## non-crystalline In–Ga–Zn oxide with [In]:[Ga]:[Zn] = 1:3:2, O atom (neighbours Ga at 1.92 Å (which has 4 O), Ga at 1.97 Å (4 O), In at 2.18 Å (5 O); 2.51 Å from the defect) at an O vacancy (charge +2; the missing O was bonded to 1 In and 2 Ga; nearest metals Ga at 2.3 Å, In at 2.3 Å, Ga at 2.8 Å, Ga at 3.2 Å and Ga at 3.2 Å)
DFT (r2SCAN) results
remark: not checked against measurements; a learned potential made the glass; without the cell's charged background, about 0.2 eV higher per unit of positive charge; with the core hole its sign may differ
O 1s XPS binding energy shift (initial-state approximation) referenced to the mean of all O sites in the defect-free film: 0.77 eV
initial-state O 1s core-level shift (CLS) from the same atom's binding energy in the pristine structure: 0.63 eV